Formula	Symmetry	experimental value	Method	Result
CeZr2N4	Cmcm	-	r²SCAN	mass per unit volume 6.81 g cm⁻³; formation energy ΔE_cp relative to the most competing phases -12 meV per atom; E_coh 6.69 eV/atom; Fermi-level density of states 0.01 per eV per atom
Cu18O17(O2)	P1	-	r2SCAN+U+rVV10	mass per unit volume 6.31 g cm⁻³; formation energy ΔE_cp relative to the most competing phases 52 meV per atom
H2Si2O3 (hydrogen silsesquioxane)	No. 160	H2Si2O3 (R-3): density 1.88 g/cm³ (293 K)	r2SCAN+D4	mass per unit volume 1.68 g cm⁻³; formation energy ΔE_cp relative to the most competing phases 59 meV per atom
C1 Ru3 Zr1	No. 221	-	r²SCAN	mass per unit volume 9.99 g cm⁻³; formation energy ΔE_cp relative to the most competing phases 30 meV per atom; E_coh 6.81 eV/atom; Fermi-level density of states 0.27 per eV per atom